1. Hg<sub>3</sub>ZrSe<sub>2</sub>Br<sub>6</sub> (001) surface (space group P2<sub>1</sub>/c, monoclinic), 20.3 Å thick: HSE06 theoretical smallest direct gap 2.340 eV
2. Ti<sub>2</sub>MoGe<sub>2</sub>Si<sub>4</sub> (space group C222, orthorhombic): PBEsol N(E) within ~0.2 eV of E<sub>F</sub> 0.301 states/eV per atom, shear modulus (VRH average) 133.6 GPa, Hill Young's modulus E<sub>H</sub> 315.5 GPa, ν<sub>VRH</sub> 0.181, polycrystalline longitudinal sound velocity 7.638 km/s, transverse elastic wave velocity in the polycrystal 4.769 km/s